First-principles data

HSE06 predicts that La incorporated on the Al sublattice (La_{Al}) in InAlP2 [P-4m2, #115] has a d_min(La–P), q = 0 of 2.77 Å and an off-center distance of the La dopant, charge state 0 of 0.03 Å.